DFT results

| Formula | Symmetry | Method | Bulk elastic modulus [GPa] |
|---|---|---|---|
| Ge3Y5 | P6_3/mcm | r2SCAN | 74 |